amorphous form of Ga2O3, O atom (bonded to 3 Ga at 1.82 to 2.20 Å), defect-free quenched configuration #4 by LAK on r2SCAN geometries (remark: such values missed their lab check; a learned potential made the glass) -> C_Q (e²qQ/h) of ¹⁷O 5.35 MHz
Chevrel-phase Mo6YSe8, structure optimized with r2SCAN by DFT-r2SCAN -> Sharvin conductance per unit area through the (0001) plane 0.228 ×10¹⁵ S/m², Sharvin conductance per unit area through the (10-10) plane 0.0913 ×10¹⁵ S/m², Sharvin conductance per unit area through the (11-20) plane 0.0922 ×10¹⁵ S/m², Sharvin conductance per unit area through the (10-11) plane 0.147 ×10¹⁵ S/m²
SiO2(101) surface (α-cristobalite) bearing 4.9 OH/nm² as single silanols, reaction O-Hf(C5H5)(NMe2)2* → O-HfH(C5H5)(NMe2)* + MeN=CH2 (β-hydride elimination; following O-H* + HfCp(NMe2)3 → O-Hf(C5H5)(NMe2)2* + HNMe2; the grafted Hf is bonded to one O of the surface), periodic surface cell, 1.63 nm² by r2SCAN+rVV10 (remark: not checked against measurements) -> E_rxn to fully separated products 2.43 eV, reaction energy to infinitely separated products (best site among those sampled) 2.38 eV, energy change of reaction up to the adsorbed products 1.73 eV, energy of desorption of the gaseous product 0.69 eV
CsCl-type IrSc by DFT-PBEsol -> lattice parameter a 3.189 angstrom [observed: a = 3.205 Å (CsCl type)]
gas-phase abstraction from SiBr4 by atomic hydrogen to form SiBr3 and HBr by ωB97X-D3(BJ) -> ΔSr(T = 298 K, P = 1 bar) 62.8 J/(mol K), ΔZPE_rxn 12.0 kJ/mol
tetragonal P4mm BaTiO3(001) ferroelectric capacitor with Pt(001) electrodes under short-circuit boundary conditions, 17-cation-layer film, TiO2 termination, biaxial epitaxial strain of -1%, fcc-Pt strained to the film lattice, abrupt monodomain model by PBEsol on r2SCAN+rVV10 geometries (remark: not checked against measurements; sensitive to the k-mesh; carriers spilled into the film in r2SCAN+rVV10, so barriers and fields reflect a pinned band edge, not the interface) -> Ez in the film (+z along the out-of-plane polarization) -2.0 MV/cm
amorphous In-Zn-O with In:Zn = 1:1, In atom (neighbours O at 2.11, 2.12, 2.17, 2.19 and 2.30 Å; nearest metal In at 3.17 Å; 7.27 Å from the defect) at an O vacancy holding one H (charge 0; as H on metal; the missing O was bonded to 2 In and 2 Zn; nearest metals In at 2.0 Å, Zn at 2.1 Å, In at 2.2 Å, Zn at 2.3 Å and Zn at 3.0 Å) by HSE06 on r2SCAN geometries (remark: a learned potential made the glass; it may ionize in a larger cell; this form is never the stable one in HSE06) -> integrated s spin density within the atom's PAW sphere 0.004 electrons, p-orbital spin population in the atom's PAW sphere 0.002 electrons, d-orbital spin population in the atom's PAW sphere 0.000 electrons
hydroxylated monoclinic ZrO2(001) surface (7.5 bridging OH/nm²), surface O atom (bonded to 2 Zr, and to Mo of the adsorbate; 0.9 Å below the adsorbate-free surface's top heavy atom) beside the adsorbed product of the step O-H* + MoO2Cl2 → O-MoO2Cl* + HCl, surface coverage 0.93 nm⁻² by r2SCAN ΔSCF on r2SCAN+rVV10 geometries (remark: its lab check passed, but had no case like this; the product may have lower forms) -> O 1s binding energy (referenced to the vacuum level of the adsorbate-free surface, calibrated to one measured line) 534.54 eV, O 1s binding energy shift relative to the substrate peak -0.49 eV, initial-state contribution to the O 1s core-level shift relative to the substrate peak -0.51 eV, O 1s core-level shift from the substrate line (final-state part only) 0.02 eV
N dangling bond (backed by three Al) with S in place of the N near the interface of Al2O3 on Al0.25Ga0.75N(0001), interface 2 (Al2O3 on N-polar Al0.25Ga0.75N(000-1)), 1.3 Å into the Al0.25Ga0.75N by HISS (remark: one site in one model; shallow levels aren't counted) -> charge state stable throughout the band gap of Al0.25Ga0.75N 0.00 e
Al2Cu [I4/mcm, no. 140], Al_Cu–Cu_i complex, most stable configuration found by DFT-r2SCAN -> relaxation volume V_rel calculated with a supercell of 96 lattice sites 23.7 Å^3
dissociation step *C2H5 → *CH3 + *CH2 on the (111) facet of Ni by harmonic transition-state theory on optB88-vdW//rev-vdW-DF2 (remark: the same calculation in rev-vdW-DF2 missed its lab check on barriers) -> decadic logarithm of the forward rate coefficient in s⁻¹ at 200 °C 3.9, decadic logarithm of the forward rate coefficient in s⁻¹ at 300 °C 5.6, decadic logarithm of the forward rate coefficient in s⁻¹ at 400 °C 6.8, base-10 logarithm of the per-site reverse rate constant in s⁻¹ at 300 °C and unit coverages 5.7
amorphous HfO2 with 6.7 OH per nm², reaction Ru(tmm)(CO)3 → Ru(tmm)(CO)2* + CO (Ru(tmm)(CO)3 = tricarbonyl(trimethylenemethane)ruthenium) at a full inhibitor layer of bis(dimethylamino)dimethylsilane (bound by SiMe2(NMe2)2 + H* → SiC4H12N* + C2H7N; 1.7 per nm²), 1.19 nm² cell by r2SCAN+rVV10 (remark: one patch of a glass that a learned potential made) -> Bader charge on the reacting O atom in the transition state -1.30 e, Bader charge on the reacting Ru atom in the transition state 0.83 e, Bader charge on the reacting C atom in the transition state 1.17 e
amorphous In-Ga-Zn oxide (In:Ga:Zn = 5:1:3), O atom (bonded to 2 In and 1 Ga; 3.79 Å from the defect) at an O vacancy holding one H (charge +1; as H on metal; the missing O was bonded to 3 In and 1 Zn; nearest metals Zn at 1.6 Å, In at 2.1 Å, In at 2.6 Å, Zn at 3.0 Å and In at 3.0 Å) by HSE06 on r2SCAN geometries (remark: such values missed their lab check; a learned potential made the glass) -> C_Q (e²qQ/h) of ¹⁷O 3.85 MHz
Cl on the Al site at the coincidence interface between Al3Sc(111) and N-terminated TaN(0001) in the WC structure, area per solute 0.87 nm², supercell with 1:4 surface cells, rotation angle 0°, in-plane strains in TaN of -1.6% and -1.6% by DFT-PBEsol (remark: the same calculation in r2SCAN missed its lab check; an idealized interface, with no sites tried inside the TaN; the fracture surfaces are metastable; the conductor would break within itself first) -> Rice-Wang change in work of separation per solute atom, solute on the Al3Sc fracture surface (negative if embrittling) -2.06 eV
ceria (CeO2) [Fm-3m], As on Ce's site by DFT-r2SCAN (remark: this charge state isn't settled) -> Bader charge on As for defect charge state q = -1 1.83 e
bare (100) face of TiN vs. amorphous SiO2 with 4.1 OH per nm², initial uptake of WF6 after the inhibitor acetylacetone (enol) (100 Pa; a full layer wherever it stays), precursor supplied at 10 Pa by transition-state theory on r2SCAN+rVV10 (no better than guessing on published processes) (remark: this method missed its lab check on sticking probabilities; first steps on ideal surfaces, not a film's selectivity; one patch of a glass that a learned potential made; the limits are for a further step that takes 1 s or no time; the slab has a lower form; this approach missed its lab check on selectivity; uptake on TiN(100) may be too high) -> lower bound on log₁₀(r_TiN(100)/r_SiO2) at 400 °C -7.7, lower bound on log₁₀(r_TiN(100)/r_SiO2) at 550 °C -8.5, upper limit of the common logarithm of the ratio of the uptake rate on the (100) surface of TiN to that on SiO2 at 400 °C -5.8, upper limit of the common logarithm of the ratio of the uptake rate on the (100) surface of TiN to that on SiO2 at 550 °C -4.7
(100)-cut slab of B1-MgO (Fm-3m) with 7 cationic layers and vacuum on both sides, 3×3 surface cell, no adsorbates by one-shot HSE06 on r2SCAN+rVV10 orbitals and geometries (remark: this method missed its lab check; the k-mesh can miss a band edge) -> ionisation potential from the bulk valence band maximum averaged over the two faces 6.24 eV
amorphous form of InGaZnO4, O atom (neighbours Ga at 1.94 Å (which has 4 O), In at 2.25 Å (4 O), In at 2.27 Å (4 O), In at 2.27 Å (6 O); 2.82 Å from the defect) at an O vacancy (charge +1; the missing O was bonded to 2 In and 1 Zn; nearest metals In at 1.9 Å, In at 2.2 Å, Zn at 2.5 Å, Ga at 3.4 Å and Ga at 3.6 Å) by LAK on r2SCAN geometries (remark: a learned potential made the glass; this form is never the stable one in HSE06) -> integrated s spin density within the atom's PAW sphere 0.014 electrons, p-orbital spin population in the atom's PAW sphere 0.123 electrons
an isolated pair of neutral As and Cd atoms, lowest electronic state found, relative to the separate atoms by scalar-relativistic CCSD(T) (remark: not checked against measurements) -> V(r = 1.4 Å) 29.65 eV, V(r = 1.5 Å) 19.41 eV, V(r = 1.6 Å) 12.71 eV, V(r = 1.8 Å) 5.343 eV, V(r = 2 Å) 2.158 eV, V(r = 2.2 Å) 0.860 eV
diamond cubic Si [Fd-3m], Pd on Si's site next to interstitial H, net spin 1 μB at charge 0 and 0 μB at charge -1 by DFT-r2SCAN (remark: the spin is unsure) -> mass-weighted lattice relaxation ΔQ between the 0 and -1 charge states 2.64 amu^½ Å, largest atom displacement on changing charge state, 0/-1 0.76 angstrom
activated complex for nitrogen diffusion into the (111) face of iridium, weakest-bound N_ads of 3 per cell (5.2 atoms nm⁻²), between its minimum-energy sites on the surface and in the first 2.15 Å below, coadsorbates staying on the surface by rev-vdW-DF2 -> maximum displacement of a substrate atom due to all N atoms in the supercell 0.57 angstrom, total strain energy of the substrate in the simulation cell, arising from all its N atoms 2.31 eV
Mn-substituted polar orthorhombic HfO2 with Mn on 6.25% of cation sites and 3.12% of the O sites vacant to compensate it, fully relaxed, single Hf30Mn2O62 SQS by DFT-r2SCAN (remark: not checked against measurements) -> lattice parameter a 5.239 angstrom, b 5.024 angstrom, lattice constant c 5.086 angstrom
gas-phase dissociative electron attachment e⁻ + Ru(C6H6)(chd) → Ru(chd)⁻ + C6H6, chd: 1,3-cyclohexadiene by r2SCAN-D4//ωB97X-D3(BJ) (remark: not checked against measurements) -> 0 K thermochemical limit for the reaction 2.62 eV
isolated Ar⁰–Sc⁰ atom pair, lowest-lying state found, measured from the free-atom dissociation limit by scalar-relativistic ωB97M-V (remark: not checked against measurements) -> V(r = 0.2 Å) 7390.4 eV, V(r = 0.25 Å) 4765.4 eV, V(r = 0.3 Å) 3165.0 eV, V(r = 0.35 Å) 2167.5 eV, V(r = 0.4 Å) 1542.2 eV, V(r = 0.45 Å) 1132.8 eV